Simulation summary

## a-InGaZnO (In:Ga:Zn = 1:1:2), Zn atom (bonded to 4 O; 3.52 Å from the defect) at an O vacancy holding two H (charge +2; as one H on metal and a hydroxyl; the missing O was bonded to 1 In, 1 Ga and 2 Zn; nearest metals Zn at 2.0 Å, Zn at 2.0 Å, In at 2.2 Å, Ga at 2.4 Å and Zn at 3.4 Å)
HSE06 on r2SCAN geometries results
remark: such values missed their lab check; a learned potential made the glass
quadrupole coupling C_Q of ⁶⁷Zn: 18.6 MHz

## tetragonal TiBaO3, platinum substituting for barium
DD-RSH-CAM results
remark: the perfect host is probably unstable at 0 K
emission width at 300 K (electron capture at charge +1): 0.73 eV

## the reaction Al(N(CH3)2)2(Cp)* → Al(N(CH3)2)2* + (Cp)* on Al/Ru-terminated RuAl(110)
harmonic transition-state theory on RPBE//rev-vdW-DF2 results
log10 of the backward rate constant in s⁻¹ (300 °C, per site at unit coverages): 6.9
log10 of the reaction probability per collision from the gas (300 °C): -1.2

## Sc at the Σ5 (001) twist grain boundary in bcc Mo, one solute atom per 0.99 nm²
r2SCAN results
remark: only its sign was checked against measurements
Rice-Wang change in the work of separation per solute atom (negative if embrittling) (solute at its most stable site on either fracture surface): -1.20 eV
change in the work of separation per area (solute at its most stable site on either fracture surface): -0.19 J/m²

## zircon-type HfSiO4, defect pair of titanium substituting for hafnium and aluminum substituting for silicon, charge 0, spin 1/2, about Cs symmetry, nucleus: Ti with 8 O at 1.93 to 2.31 Å, part of the defect, 2.12 Å from the atom with the most spin
DD-PBE0 on HSE06 geometries results
net spin on the atom (in its Voronoi cell): -0.023 electrons

## rutile SnO2 (P42/mnm), Cr on Sn's site, net spin 2 μB at charge 0 and 3 μB at charge -1
HISS results
remark: such values missed their lab check
vertical emission energy if radiative (electron capture at charge 0): 1.32 eV
vertical photoionization energy (electron release from charge -1): 3.23 eV
vertical emission energy if radiative (hole capture at charge -1): 0.82 eV
vertical photoionization energy (hole release from charge 0): 2.73 eV

## Si0.5Ge0.5(100)(2×1) surface with one hydrogen atom bonded to each end of every dimer, surface Si atom (bonded to 3 Ge, and to Si of the adsorbate; level with the adsorbate-free surface's top heavy atom) beside the adsorbed product of the step Si-H* + SiH2(NEt2)2 → Si-SiH2(NEt2)* + HNEt2, adsorbate coverage of 0.82 per nm²
HSE06 ΔSCF on r2SCAN+rVV10 geometries results
remark: its lab check passed, but had no case like this; one random arrangement of the alloy; the product may have lower forms
core-level Si 2p3/2 binding energy (from the vacuum level of the adsorbate-free surface, calibrated to one measured line): 103.88 eV
core-level Si 2p3/2 binding-energy shift (relative to the substrate's own line): -0.12 eV

## a-InGaZnO (In:Ga:Zn = 1:4:1), Ga atom (with a share of the trapped electrons; neighbours O at 1.90, 1.91 and 1.97 Å; nearest metal In at 2.93 Å; 3.04 Å from the defect) at interstitial H (charge -1; as a hydroxyl; nearest metals Ga at 2.4 Å, In at 2.7 Å, Ga at 3.0 Å, Ga at 3.3 Å and Ga at 3.4 Å)
r2SCAN ΔSCF results
remark: not checked against measurements; a learned potential made the glass; metals trap two of the electrons, and in HSE06 such forms are almost never as stable as charge +1; includes a lasting rearrangement of the glass; without the cell's charged background, about 0.2 eV higher per unit of positive charge
core-level Ga 2p binding-energy shift (relative to its element's mean in the defect-free film): -0.30 eV

## added iridium atom in amorphous silicon oxycarbide with 9% C and no H, mean of per-cell minimum-energy sites
DD-PBE0 on r2SCAN geometries results
remark: not checked against measurements; the glass is a bond-switching model
transition level above valence band (+3/+2): 1.52 eV
transition level above valence band (+2/+1): 2.03 eV
transition level above valence band (+1/0): 4.13 eV
transition level above valence band (0/-1): 4.50 eV

## outward migration of phosphorus at Pd(111), P areal density 1.7 nm⁻², from the energetically preferred site 2.15–4.3 Å below the surface to that in the top 2.15 Å
RPBE on rescaled rev-vdW-DF2 geometries results
remark: not checked against measurements
overall barrier (without zero-point energy): 2.10 eV

## amorphous gallium zinc oxide with an atomic Ga:Zn ratio of 5:1, Zn atom (bonded to 4 O; 3.07 Å from the defect) at interstitial H (charge +1; as a hydroxyl; nearest metals Ga at 2.4 Å, Ga at 2.4 Å, Ga at 2.5 Å, Ga at 2.9 Å and Zn at 3.1 Å)
LAK on r2SCAN geometries results
remark: such values missed their lab check; a learned potential made the glass
quadrupole coupling C_Q of ⁶⁷Zn: -16.3 MHz

## diffusion of Mg along the coincidence interface between Al(111) and Ti-terminated TiN(111), 13:12 surface unit cells, twist angle 16.1°, in-plane strain in TiN of -1.7% and -1.7%
RPBE results
remark: the same calculation in r2SCAN missed its lab check; an idealized interface
activation energy including any defect formation (along [-101]): 1.02 eV
activation energy including any defect formation (along [1-21]): 1.02 eV
activation energy in the easiest direction minus the bulk's: -0.16 eV
activation energy in the easiest direction minus the bulk's, plus the segregation energy: -0.31 eV

## MgO, defect pair of boron substituting for magnesium and boron substituting for magnesium, charge +1, spin 1/2, about C2 symmetry, nucleus: B with 3 O at 1.43 to 1.49 Å, 1 B at 1.82 Å and 3 Mg at 2.43 to 2.44 Å, part of the defect and with the most spin, mean of 2 alike
r2SCAN on HSE06 geometries results
remark: this charge is never the stable one
quadrupole coupling eQVzz/h of ¹¹B: -0.58 MHz
net spin on the atom (in its Voronoi cell): 0.295 electrons

## the product complex of the gas-phase ligand exchange Ta(N(CH3)2)5 + Al(CH3)3 → Ta(N(CH3)2)4(CH3) + Al(N(CH3)2)(CH3)2, singlet
PBE0-D3(BJ)//ωB97X-D3(BJ) results
remark: not checked against measurements
enthalpy at 298 K relative to the separated reactants: -78.9 kJ/mol

## Ge(100)-(2×1):H (one H on each dimer atom) with 4.7 H per nm² replaced by F, removal of one surface atom as GeF(g), surface area of 1.28 nm² per cell
r2SCAN+rVV10 results
remark: not checked against measurements; an upper bound
removal energy (at the easiest site found, with any ligands taken from the surface): 4.45 eV

## the reaction RhCp(CO)2* → Rh(cyclo[CCHCHCHCH])(CO)2* + H* on Rh(211) precovered with 11.2 H per nm², 1.78 nm² cell
harmonic transition-state theory on rev-vdW-DF2 results
remark: this method missed its lab check on clean surfaces' barriers; an adsorbate's ring lies on the surface, and has nearly left its metal; the barrier may be too low, as DFT didn't follow the whole path; DFT didn't follow the whole path; the saddle is mainly another motion than the bond's breaking; may be too fast, as any rise to the separated fragments isn't counted
log10 of the forward rate constant in s⁻¹ (200 °C): 6.1
log10 of the forward rate constant in s⁻¹ (300 °C): 7.4
log10 of the forward rate constant in s⁻¹ (400 °C): 8.3

## corundum (Al2O3), defect pair of interstitial oxygen and gallium substituting for aluminum, charge +1, C1 symmetry, local vibrational mode: the only one, mainly a stretch of O-O
r2SCAN results
remark: its lab check passed, but had no case like this
isotope shift of the harmonic wavenumber (¹⁸O in place of ¹⁶O at the defect's O): -30.1 cm-1
isotope shift of the harmonic wavenumber (¹⁸O in place of ¹⁶O at an O 1.35 Å from the defect's O): -31.1 cm-1

## amorphous In-Ga oxide (In:Ga = 2:1), O atom (bonded to 4 In; 3.80 Å from the defect) at an O vacancy (charge +2; the missing O was bonded to 2 In and 2 Ga; nearest metals Ga at 2.3 Å, Ga at 2.3 Å, In at 2.4 Å, In at 2.4 Å and In at 3.6 Å)
HSE06 on r2SCAN geometries results
remark: such values missed their lab check; a learned potential made the glass; the sign means little, as η is near 1
quadrupole coupling C_Q of ¹⁷O: 1.95 MHz

## β-Ga2O3 (C2/m, No. 12), defect pair of a missing gallium atom and indium substituting for gallium, charge -2, spin 1/2, on the Ga site with 4 O at a mean 1.84 Å and the Ga site with 6 O at a mean 2.00 Å, about Cs symmetry, nucleus: Ga with 6 O at 1.87 to 2.19 Å, part of the defect, 6.53 Å from the atom with the most spin
HSE06 results
quadrupole coupling eQVzz/h of ⁶⁹Ga: -36.9 MHz
field-gradient asymmetry η: 0.59
net spin on the atom (in its Voronoi cell): 0.000 electrons

## Mg replacing Si at the (131) twin boundary in C54-phase TiSi2, area per solute 0.73 nm², axis convention a < b < c
r2SCAN results
remark: not checked against measurements
Rice-Wang change in the work of separation per solute atom (negative if embrittling) (solute at its most stable site on either fracture surface): -1.01 eV
change in the work of separation per area (solute at its most stable site on either fracture surface): -0.22 J/m²
free-surface segregation energy from a substitutional site in bulk TiSi2 (negative if bound) (solute at its most stable site on either fracture surface): -1.72 eV

## bare ruthenium (0001) substrate, band of the wag of CH2 bonded to C and Ru (one mode per cell) at the reacting site after the step Pt(MeCp)Me3 → C9H15Pt* + H* (Pt(MeCp)Me3 dissociates at a C-H bond of the ring's methyl), in-plane cell area of 1.0 nm²
rev-vdW-DF2 results
remark: not checked against measurements; the product may have lower forms
infrared intensity (per cell, field normal to the surface): 2.0 km/mol

## amorphous indium gallium oxide with an atomic In:Ga ratio of 1:5, In atom (bonded to 6 O at 2.07 to 2.42 Å), quenched, defect-free, sample ID 6
HSE06 on r2SCAN geometries results
remark: such values missed their lab check, which had only other elements; a learned potential made the glass
quadrupole coupling C_Q of ¹¹⁵In: 284 MHz

## cubic (B1) AlN with 12.5% Ca on the cation sublattice and 4.17% compensating vacancies on the N sublattice, zero external stress, random alloy modelled by one Al42Ca6N46 SQS
LDA results
remark: not checked against measurements
lattice constant a: 4.136 Å

## low quartz (SiO2), defect pair of interstitial oxygen and zirconium substituting for silicon, charge -1, spin 1/2, about C1 symmetry, nucleus: Zr with 5 O at 1.95 to 2.06 Å, part of the defect, 2.06 Å from the atom with the most spin
DD-PBE0 on HSE06 geometries results
remark: the isotropic part is numerically unsure by about 3 MHz; the isotropic part lacks core polarization
isotropic ⁹¹Zr hyperfine coupling a: 25.9 MHz

## isolated slab with 6 metal-atom layers built from bulk P42/nmc HfO2 in the (001) orientation, H2O adsorbed on both surfaces at 4 per 25 Å² each, indexed to lattice parameters 3.6, 3.6 and 5.2 Å
PBEsol on r2SCAN+rVV10 geometries results
remark: not checked against measurements; it may have no barrier to the lower form; only metastable
energy relative to the bulk monoclinic (P21/c) phase and free H2O at 0 K: -127.9 meV per cation

## product complex of the gas-phase abstraction SiH(N(CH3)2)3 + O → SiH(N(CH2)(CH3))(N(CH3)2)2 + OH, 2S+1 = 3
r2SCAN-D4//ωB97X-D3(BJ) results
remark: not checked against measurements
enthalpy at 298 K relative to the separated reactants: -101.5 kJ/mol

## Ge dangling bond bonded to two Si atoms and one Ge atom near the interface between SiO2 and fully relaxed Si0.5Ge0.5(001), 0.5 Å into the Si0.5Ge0.5 from interface 2, total charge 0, reaction: Ge-H → bare Ge + H in a nearby bond
HISS results
remark: one path at one site in one model; the products have a lower arrangement; the same calculation in HSE06 missed its lab check
reaction energy (final less initial state): 2.15 eV

## a-InGaZnO (In:Ga:Zn = 2:3:1), O atom (bonded to 2 In and 1 Ga; 2.90 Å from the defect) at an O vacancy holding one H (charge -1; as H on metal; the missing O was bonded to 1 In and 2 Ga; nearest metals In at 1.8 Å, Ga at 1.8 Å, Ga at 2.4 Å, Zn at 2.8 Å and In at 2.9 Å)
HSE06 on r2SCAN geometries results
remark: such values missed their lab check; a learned potential made the glass; metals trap two of the electrons, and in HSE06 such forms are almost never as stable as charge +1
quadrupole coupling C_Q of ¹⁷O: 5.73 MHz

## gas-phase ion-pair formation e⁻ + TiF4(NCMe) → TiF4⁻ + MeCN⁺ + e⁻, NCMe: acetonitrile
CCSD(T)//ωB97X-D3(BJ) results
remark: not checked against measurements; some of this molecule's thresholds have a large triples correction
thermochemical threshold energy at 0 K: 11.07 eV

## reaction Ni(acac)2* → Ni(CH3C(O)CHC(CH2)O)(acac)* + H* on Ni/Si-terminated NiSi(111) precovered with 2.6 N(CH3)2 per nm², 1.54 nm² cell, acac: acetylacetonate
harmonic transition-state theory on RPBE//rev-vdW-DF2 results
remark: a lower path, on which other bonds change too, may exist; only an estimate, as no saddle converged; may be too fast, as any rise to the separated fragments isn't counted
log10 of the reaction probability per collision from the gas (300 °C, if the layer doesn't block it): -41.2

## Se-substituted N dangling bond (two Ga and one Al back-bond) near the interface of SiO2 grown on the polar faces of Al0.25Ga0.75N, depth 1.1 Å in the Al0.25Ga0.75N, N-polar (000-1) face against SiO2, interface 2
HISS results
remark: one site in one model; its depth differs with its charge; the same calculation in HSE06 missed its lab check
transition level above valence band of Al0.25Ga0.75N (+2/+1): 0.21 eV

## reconstructed adsorbate-free β-Si3N4(0001), recoil ejection of Si from the surface, kick 25° from the outward normal at a random open azimuth to the Si atom, which has 3 Si-N bonds to the surface and lies 0.66 Å below the highest atom, 1.50 nm² cell at 0 K, one trajectory after a recoil of 19.74 eV, the departing fragment being the kicked atoms with any ligands that hung on them, less any that have broken away
r2SCAN molecular dynamics results
force pulling the departing fragment back (at 5.54 fs): 3.39 eV/Å
force pulling the departing fragment back (at 10.6 fs): 0.84 eV/Å
force pulling the departing fragment back (at 15.83 fs): 3.27 eV/Å
force pulling the departing fragment back (at 21.36 fs): 5.27 eV/Å
force pulling the departing fragment back (at 27.48 fs): 5.91 eV/Å
force pulling the departing fragment back (at 34.59 fs): 5.28 eV/Å